Calculated properties

We ran r²SCAN on orthorhombic intermetallic La2PdPt (space group Amm2, No. 38) and found that its absorption cross section per unit volume of a small sphere in water from 400 to 700 nm is 17 μm²/μm³ and its absorption cross section per unit volume of a small sphere in water from 700 to 1350 nm is 8.6 μm²/μm³.